{"formula": "NbAu2Ag", "sg": "No. 8", "xc": "DFT-HSE06", "density of states N(E) averaged over approximately E_F ± 0.4 eV [states/eV per atom]": 0.467}
{"formula": "La3Al2", "sg": "No. 127", "xc": "DFT (LDA)", "density of states N(E) averaged over approximately E_F ± 0.4 eV [states/eV per atom]": 1.391}
{"formula": "Y8PSe4S3", "sg": "No. 166", "xc": "DFT-HSE06", "density of states N(E) averaged over approximately E_F ± 0.4 eV [states/eV per atom]": 0.323}
{"formula": "Ca2Ni2Zn", "sg": "No. 71", "case": "neutral nickel vacancy, cell size N_atoms = 40", "xc": "rev-vdW-DF2", "density of states N(E) averaged over approximately E_F ± 0.4 eV [states/eV per atom]": 0.557}
{"formula": "PdGa5", "sg": "No. 140", "xc": "DFT-PBEsol", "remark": "doubtful", "density of states N(E) averaged over approximately E_F ± 0.4 eV [states/eV per atom]": 0.248}
{"formula": "Sn3Ge2S2Se8", "sg": "No. 164", "xc": "vdW-DF-cx", "density of states N(E) averaged over approximately E_F ± 0.4 eV [states/eV per atom]": 0.261}
{"formula": "Nb2AlC MAX phase", "sg": "No. 194", "case": "tungsten on the aluminum site, 1 in every 8 substituted", "xc": "DFT-PBEsol", "density of states N(E) averaged over approximately E_F ± 0.4 eV [states/eV per atom]": 0.427}
{"formula": "Sr7In3O2", "sg": "P2/m", "xc": "optB86b-vdW", "density of states N(E) averaged over approximately E_F ± 0.4 eV [states/eV per atom]": 0.481}
{"formula": "B11 TiAu", "case": "germanium on the titanium site, 1 in every 16 substituted", "xc": "DFT-r2SCAN", "density of states N(E) averaged over approximately E_F ± 0.4 eV [states/eV per atom]": 0.537}
{"formula": "La2Ni4GeSi3", "sg": "No. 115", "case": "neutral silicon vacancy (4-fold site), cell size N_atoms = 30", "xc": "r²SCAN+rVV10", "density of states N(E) averaged over approximately E_F ± 0.4 eV [states/eV per atom]": 0.658}
{"formula": "Zr3V3C", "sg": "No. 227", "xc": "vdW-DF2", "density of states N(E) averaged over approximately E_F ± 0.4 eV [states/eV per atom]": 1.252}
{"formula": "Fe5Si3", "sg": "No. 229", "case": "manganese on the iron site (next to 8 Fe), Mn doping level: 10%", "xc": "DFT-PBEsol", "density of states N(E) averaged over approximately E_F ± 0.4 eV [states/eV per atom]": 0.572, "spin polarisation of the electronic states near the Fermi level [%]": 33.41, "net spin magnetic moment per cell [Bohr magnetons]": 6.869, "largest single-site spin moment (m_max) [Bohr magnetons]": 2.555}
{"formula": "Cu5Ge", "sg": "R32", "case": "neutral Cu vacancy (next to 9 Cu and 3 Ge), 24-atom cell", "xc": "DFT-r2SCAN", "density of states N(E) averaged over approximately E_F ± 0.4 eV [states/eV per atom]": 0.271}
{"formula": "Y3Sc3RhPbSi", "sg": "P-6", "xc": "DFT-PBEsol", "remark": "doubtful: the average over energy may be far from the value at the Fermi level itself, and can even change the other way", "density of states N(E) averaged over approximately E_F ± 0.4 eV [states/eV per atom]": 1.106}
{"formula": "Ag2CuAl2", "sg": "No. 160", "case": "palladium on the copper site, 1 in every 7 substituted", "xc": "DFT-HSE06", "density of states N(E) averaged over approximately E_F ± 0.4 eV [states/eV per atom]": 0.258}
{"formula": "Ta3MoSi2", "sg": "Fmm2", "case": "neutral H interstitial, 36-atom cell", "xc": "BEEF-vdW", "density of states N(E) averaged over approximately E_F ± 0.4 eV [states/eV per atom]": 0.668}